nitrided SiO2 on Si(110), Si atom (bonded to 1 O at 1.64 Å and 3 Si at 2.35 to 2.38 Å; bonded to the added O; 1.1 Å into the Si from the interface) at an N dangling bond (backed by two Si) with O in place of the N (charge 0; 0.1 Å into the amorphous SiO2 from the interface) in a stack
functional: HSE06
remark: one small model of the interface
net charge on Si from ground-state IAO population analysis: 0.50 e

SiO2 layer on the 4H-SiC(11-20) surface, Si atom (bonded to 4 O at 1.61 to 1.62 Å; 3.6 Å from the defect's centre; 3.3 Å into the amorphous SiO2 from the other interface) at interstitial C (charge 0; 4.7 Å into the amorphous SiO2 from the interface) in a stack
functional: HSE06
remark: one small model of the interface
net charge on Si from ground-state IAO population analysis: 1.84 e

SiO2 on the polar faces of GaN, Si atom (bonded to 3 O at 1.60 to 1.97 Å and 1 Si at 2.39 Å; 0.9 Å from the defect's centre; 2.0 Å into the amorphous SiO2 from the interface at the N face (000-1) of GaN) at an O vacancy (charge 0; 2.7 Å into the amorphous SiO2 from the interface at the N face (000-1) of GaN) in a stack
functional: HSE06
remark: one small model of the interface
net charge on Si from ground-state IAO population analysis: 1.34 e

amorphous SiO2 with a monoclinic HfO2(001) overlayer, Si atom (bonded to 3 O at 1.69 to 1.75 Å and 1 Hf at 2.69 Å; 1.4 Å from the defect's centre; 0.6 Å into the amorphous SiO2 from the interface) at an O vacancy (charge -1; spin moment 1 μB; 0.6 Å into the amorphous SiO2 from the interface) in a stack
functional: HSE06
remark: one small model of the interface
net charge on Si from ground-state IAO population analysis: 1.05 e

Si(001)–Si4O5N2 interface, Si atom (bonded to 1 O at 1.68 Å and 3 Si at 2.32 to 2.36 Å; bonded to the added O; 1.0 Å into the Si from the interface) at a Si dangling bond (backed by three Si, a centre of the Pb family) with added OH (charge 0; 0.7 Å into the Si from the interface) in a stack
functional: HSE06
remark: one small model of the interface
net charge on Si from ground-state IAO population analysis: 0.44 e